Calculated properties

1. AgCu5Sc6 in Cmmm, #65: r²SCAN interband ε2 at 3 eV 8.3, interband ε2 at 5 eV 8.1
2. MgAl2Te4 in I-42m: r²SCAN+rVV10 mean Bader effective charge QB of Mg 1.59 e, mean Bader effective charge QB of Al 1.98 e, mean Bader effective charge QB of Te -1.39 e